DFT results

When a neutral Bi vacancy in La4BiSb in I4mm (30-atom cell) is calculated with DFT (PBE), the density of states within about 0.4 eV of the Fermi level is 1.352 states/eV per atom.
When triclinic Si$_{3}$GeCSn in P1, no. 1 is calculated with PET-OMat-S (machine-learned potential), the volume is 19 Å³/atom.